Calculated properties

Calculations on HfNbN2 [C2, no. 5] with SevenNet-0 (machine-learned potential) yield an E_f of -1.42 eV/atom. Calculations on ordered SbPSe1.5Te1.5 [Pm, no. 6] with LDA yield an E_f of 0.02 eV/atom. With LDA, we obtain for Na2ZnHfO4 [C2/m, no. 12] (remark: doubtful: it includes the strain energy of another functional's geometry) an E_f of -2.60 eV/atom. With PBE, we obtain for Mn2Fe4CdGe [R-3m, no. 166] an E_f of 0.22 eV/atom. With PBE, we obtain for In2AlN3 [C2/m, no. 12] an E_f of 0.01 eV/atom. With PBE, we obtain for Sr2RuBiO6 [P4/mmm, no. 123] (remark: doubtful: it includes the strain energy of another functional's geometry) an E_f of -1.65 eV/atom. Calculations on Sc2ZnSi [P4/mmm, no. 123] with PBE yield an E_f of -0.47 eV/atom. With PBEsol, we obtain for HfSiC2 [P3m1, no. 156] (P3m1 configuration, 12% heteroatomic pairs) (remark: doubtful: it includes the strain energy of another functional's geometry) an E_f of -0.14 eV/atom.